formula; symmetry; system; functional; remark; result
IrO2; #136; Cr dopant on an Ir site (Cr_Ir), chemical potentials bounded by the elemental phases or spontaneous vacancy formation, competing compounds not considered; RPBE on r²SCAN geometries; not checked against measurements; "Cr impurity formation energy in the Ir-rich limit, referenced to bulk Cr -3.44 eV; Cr impurity formation energy in the O-rich limit, referenced to bulk Cr -5.27 eV"
Ta2C; #164; bound Cl–vacancy pair, with the vacancy on the C site,, vacancy creation plus Cl insertion beside 6 Ta, HCl dissociating to supply Cl and give off H2, removed C at the pure element's chemical potential; PBEsol on rescaled r²SCAN geometries; not checked against measurements; "heat of solution without zero-point correction 4.81 eV; solution energy including r2SCAN zero-point energy 4.84 eV"
an extra P atom in amorphous Ti37Al27C36; -; relaxed from the largest voids, mean over sites; r2SCAN meta-GGA; "not checked against measurements; a learned potential made the glass; an estimate, as the glass settled further at some sites"; E_sol vs. bulk P -0.49 eV
vitreous MgSiO3; -; one Ne atom, most stable site in a single supercell, center 2.51 Å from the nearest unperturbed host atom, shortest guest–host distance d(Ne–O) = 2.68 Å; rev-vdW-DF2 on r²SCAN+rVV10 geometries; "not checked against measurements; a learned potential made the glass"; solution energy (relative to the free gas, negative if bound) 0.07 eV